Computed values

germanium (111), monolayer hydrogen-terminated (one H per top Ge atom), after 7.2 H per nm² are replaced by bromine, removal of one surface atom as GeBr2(g), lateral cell area of 1.25 nm² | rev-vdW-DF2//r2SCAN+rVV10 (remark: not checked against measurements; an upper bound) | removal energy (at the easiest site found, with any ligands taken from the surface): 2.63 eV
GaN(0001), with NH2 on three in four of the top Ga atoms and NH3 on the rest, after adsorbing 7.6 HCl per nm², removal of one surface atom as GaCl3(g), 1.05 nm² cell | rev-vdW-DF2//r2SCAN+rVV10 (remark: not checked against measurements; a rebuilt layer, which a real surface needn't reach; an upper bound; the polar slab has an unscreened field) | removal energy (at the easiest site found, with any ligands taken from the surface): 3.48 eV
Cl/diamond(100), coverage 7.9 Cl nm⁻², adsorbed on the clean 2×1 reconstruction with symmetric dimers, removal of one surface atom as CCl2(g), lateral cell area of 1.01 nm² | rev-vdW-DF2//r2SCAN+rVV10 (remark: not checked against measurements; an upper bound; its electronic state is in doubt; r2SCAN+rVV10's magnetism here may be an artefact) | removal energy (at the easiest site found, with any ligands taken from the surface): 8.42 eV
hydroxylated monoclinic ZrO2(001), with 7.5 bridging OH per nm², after adsorbing 7.5 HF per nm², removal of one surface atom as ZrF4(g), 1.07 nm² cell | HSE06//r2SCAN+rVV10 (remark: not checked against measurements; a rebuilt layer, which a real surface needn't reach; an upper bound) | removal energy (at the easiest site found, with any ligands taken from the surface): 4.10 eV
Si(111)-(2×2) with adatoms and rest atoms, originally bare, with an adsorbed HCl density of 0.7 nm⁻², removal of one surface atom as SiCl(g), lateral cell area of 1.53 nm² | RPBE//r2SCAN+rVV10 (remark: not checked against measurements; a rebuilt layer, which a real surface needn't reach; an upper bound) | removal energy (at the easiest site found, with any ligands taken from the surface): 5.36 eV
(001) surface of monoclinic WO3, bare at first, after ligand exchange of 3.7 O per nm² at a ratio of 2 F per O, removal of one surface atom as WO2F2(g), lateral cell area of 1.08 nm² | RPBE//r2SCAN+rVV10 (remark: not checked against measurements; a rebuilt layer, which a real surface needn't reach; an upper bound) | removal energy (at the easiest site found, with any ligands taken from the surface): 0.96 eV
pristine CoSi2(111) slab with Si-Co-Si trilayer termination after I adsorption at 8.2 per nm², removal of one surface atom as CoI3(g), lateral cell area of 1.10 nm² | r2SCAN+rVV10 (remark: not checked against measurements; an upper bound) | removal energy (at the easiest site found, with any ligands taken from the surface): 4.84 eV
initially bare Rh(111), after adsorbing 24.1 F per nm², removal of one surface atom as RhF(g), 0.75 nm² cell | rev-vdW-DF2//r2SCAN+rVV10 (remark: not checked against measurements; a rebuilt layer, which a real surface needn't reach; an upper bound; its electronic state is in doubt; r2SCAN+rVV10's magnetism here may be an artefact) | removal energy (at the easiest site found, with any ligands taken from the surface): 5.71 eV
H-covered 4H-SiC(000-1) face (H:C = 1:1 in the top layer) after 12.2 H per nm² are replaced by Cl, removal of one surface atom as CCl4(g), lateral cell area of 0.98 nm² | r2SCAN+rVV10 (remark: not checked against measurements; a rebuilt layer, which a real surface needn't reach; an upper bound; on the hexagonally stacked one of this polytype's two terraces) | removal energy (at the easiest site found, with any ligands taken from the surface): 10.36 eV
SiO2(0001) α-quartz slab, initially clean with siloxane termination, following replacement of oxygen by fluorine (2.8 O nm⁻², 2 F for each), removal of one surface atom as SiF4(g), lateral cell area of 1.44 nm² | HSE06//r2SCAN+rVV10 (remark: not checked against measurements; an upper bound) | removal energy (at the easiest site found, with any ligands taken from the surface): 6.51 eV
restructured a-Si3N4 bearing F and NH, with 3.4 HF nm⁻² adsorbed, removal of one surface atom as NH3(g), lateral cell area of 1.16 nm² | rev-vdW-DF2//r2SCAN+rVV10 (remark: not checked against measurements; a rebuilt layer, which a real surface needn't reach; an upper bound; one patch of a glass that a learned potential made) | removal energy (at the easiest site found, with any ligands taken from the surface): 0.66 eV
initially bare GaAs(110), after adsorbing 13.3 H per nm², removal of one surface atom as GaH3(g), 1.35 nm² cell | r2SCAN+rVV10 (remark: not checked against measurements; a rebuilt layer, which a real surface needn't reach; an upper bound) | removal energy (at the easiest site found, with any ligands taken from the surface): 2.35 eV
F/Ir(100) with 6.8 F atoms nm⁻² adsorbed on the originally clean surface, removal of one surface atom as IrF4(g), lateral cell area of 1.18 nm² | RPBE//r2SCAN+rVV10 (remark: not checked against measurements; an upper bound) | removal energy (at the easiest site found, with any ligands taken from the surface): 3.31 eV
initially bare Si0.5Ge0.5(100)-p(2×2) with buckled dimers after adsorption of 6.5 HF per nm², removal of one surface atom as SiF3(g), lateral cell area of 1.23 nm² | r2SCAN+rVV10 (remark: not checked against measurements; a rebuilt layer, which a real surface needn't reach; an upper bound; one random arrangement of the alloy) | removal energy (at the easiest site found, with any ligands taken from the surface): 3.06 eV
(1-102) surface of α-Al2O3 with 8.2 HBr per nm² adsorbed on the clean surface, removal of one surface atom as AlBr3(g), lateral cell area of 1.22 nm² | r2SCAN+rVV10 (remark: not checked against measurements; a rebuilt layer, which a real surface needn't reach; an upper bound) | removal energy (at the easiest site found, with any ligands taken from the surface): 1.63 eV
W(110) + 0.5 ML O (2×1, 3-fold hollow) + 7.1 F(ads) per nm², removal of one surface atom as W(g), lateral cell area of 1.13 nm² | RPBE//r2SCAN+rVV10 (remark: not checked against measurements; a rebuilt layer, which a real surface needn't reach; an upper bound) | removal energy (at the easiest site found, with any ligands taken from the surface): 6.83 eV